## am-InGaZnO$_{4}$, In atom (with a share of the trapped electrons; neighbours O at 2.10, 2.11, 2.23 and 2.36 Å; nearest metal In at 2.70 Å; 1.76 Å from the defect) at an O vacancy (charge 0; the missing O was bonded to 2 In and 1 Zn; nearest metals In at 1.8 Å, In at 1.8 Å, Zn at 2.9 Å, Zn at 3.4 Å and Ga at 3.6 Å)
r2SCAN results
remark: such values missed their lab check, which had only other elements; a learned potential made the glass
QCC C_Q for In-115: -319 MHz
EFG asymmetry parameter η: 0.83